Calculated properties

With r2SCAN, we obtain for Dy₂InGe₂ (P4/mbm) a principal component of the electric field gradient at the indium site of -7.69 ×10²¹ V/m², a quadrupole asymmetry parameter for indium of 0.00, a magnitude of e²qQ/h at the In site of 144 MHz, a highest ν_NQR(In) of 23.9 MHz, a principal component of the electric field gradient at the germanium site of -11.4 ×10²¹ V/m² and a quadrupole asymmetry parameter for germanium of 0.16.